First-principles data

Cl at the Rh(111)/TiN(111) coincidence interface with Ti-terminated TiN, on the most open Rh position, 1 solute per 1.00 nm², 16:13 surface-cell ratio, 13.9° in-plane rotation, TiN under -0.4% and -0.4% strain by r2SCAN (remark: not checked against measurements; an idealized interface, with no sites tried inside the TiN) → E_seg relative to a substitutional site in bulk Rh (negative if bound) -0.65 eV
sulfur solute at the Σ7 CSL symmetric tilt boundary (321)[-111] in fcc rhodium, most favorable interstitial site, 1 solute per 0.81 nm² of boundary by r2SCAN (remark: this method missed its lab check) → E_seg relative to a substitutional site in bulk Rh (negative if bound) -1.41 eV
aluminum at the coincidence-lattice interface of rhodium (111) with the oxygen-terminated (0001) face of α-quartz SiO2, on the highest-compression Rh site, 1 solute per 0.81 nm², 13:4 surface-cell ratio, 13.9° in-plane rotation, SiO2 under -1.5% and -1.5% strain by r2SCAN (remark: not checked against measurements; an idealized interface, with no sites tried inside the SiO2; a lower, rearranged form isn't counted) → E_seg relative to a substitutional site in bulk Rh (negative if bound) -1.38 eV
Ru at the Rh(111)/β-Si3N4(0001) coincidence interface, one solute atom per 1.56 nm², with Si3N4 strained 2% and 2% to fit a 25:3 surface-cell match at 30° rotation by r2SCAN (remark: not checked against measurements; an idealized interface, with no sites tried inside the Si3N4) → minimum segregation energy over all sites, relative to a substitutional site in bulk Rh (negative if bound) -0.06 eV
interfacial Si in the Rh(111)/Al2O3(0001) coincidence interface (alpha polymorph of Al2O3, Al-terminated), one solute atom per 0.75 nm², with Al2O3 strained -2.2% and -2.2% to fit a 3:1 surface-cell match at 30° rotation by RPBE (remark: not checked against measurements; an idealized interface, with no sites tried inside the Al2O3; the cell's two interfaces act on each other across the thin layer) → minimum segregation energy over all sites, relative to a substitutional site in bulk Rh (negative if bound) -0.40 eV